Simulation summary

With PBEsol, we obtain for rhombohedral Pt2Ti2GeC (R3m) a volume per atom of 16 Å³/atom.
With N12, we obtain for CaIrMnSi2 (I-4m2) a volume per atom of 16 Å³/atom.
Calculations on trigonal Ga3P2As (P3m1) ((0001)-plane biaxial strain: -2.25%) with PBEsol yield a volume per atom of 20 Å³/atom.
With PET-OMat-S (machine-learned potential), we obtain for tetragonal intermetallic Hf2Co (I4/mcm) a volume per atom of 18 Å³/atom.
With SG4, we obtain for rhombohedral sodium rubidium thallium chloride NaRb2TlCl6 (R-3) a volume per atom of 30 Å³/atom.
Calculations on rhombohedral Cd3BeS2Se2 (R3m) with vdW-DF-cx yield a volume per atom of 24 Å³/atom.
With PBEsol, we obtain for GaAl2Sb3 (P3m1) (at 2 GPa) a volume per atom of 28 Å³/atom.
With HSE06, we obtain for tetragonal zinc lanthanum silicide Zn2LaSi2 (P4/mmm) a volume per atom of 19 Å³/atom.
With r2SCAN+SOC, we obtain for orthorhombic zirconium tantalum tungsten silicide ZrTaW2Si2 (Fmm2) a volume per atom of 16 Å³/atom.
With HSE06, we obtain for hexagonal intermetallic MgLi5 (P-62m) a volume per atom of 21 Å³/atom.
Calculations on tetragonal ScRbF2BrCl (I4/mmm) with r2SCAN yield a volume per atom of 24 Å³/atom.
With r2SCAN, we obtain for trigonal magnesium mercury zinc telluride Mg2Hg3Zn3Te8 (P3m1) a volume per atom of 32 Å³/atom.
With r2SCAN, we obtain for tetragonal intermetallic Cu4PtAl5 (P4/mmm) a volume per atom of 13 Å³/atom.
With PBEsol, we obtain for rhombohedral calcium bismuth tin oxide CaBi2SnO6 (R3) a volume per atom of 15 Å³/atom.
With r2SCAN+rVV10, we obtain for tetragonal magnesium manganese silicide MgMnSi (P4/nmm) a volume per atom of 16 Å³/atom.
Calculations on triclinic Nb2O2IBr3 (P1) (+3% [010] uniaxial strain) with optB88-vdW yield a volume per atom of 24 Å³/atom.